Ta4MoC4 (I4/m)
functional: r2SCAN+rVV10
volume: 12 Å³ per atom

Ga₆AlAs₇ (I-4m2, tetragonal)
functional: DFT-HSE06
computed band gap: 1.5 eV